Computed values

| Crystal | System | Method | Remark | Calculated mean energy of the minority-spin Bi s level in the gap (above the valence band edge) [eV] | Calculated bottom of the minority-spin Bi s level in the gap (above the valence band edge) [eV] | Calculated top of the minority-spin Bi s level in the gap (above the valence band edge) [eV] | Filling of the minority-spin Bi s level in the gap [%] | Share on Bi of the minority-spin Bi s level in the gap [%] |
|---|---|---|---|---|---|---|---|---|
| P42/mnm SnO<sub>2</sub> with [Bi_Sn] = 1.7×10²¹ cm⁻³ (6.25% of Sn sites) | neutral dopants in a periodic supercell, undoped r2SCAN lattice parameters, without SOC | LAK on r²SCAN geometries | not checked against measurements; its carriers are neither clearly free nor bound | 2.19 | 1.81 | 2.33 | 0.0 | 32 |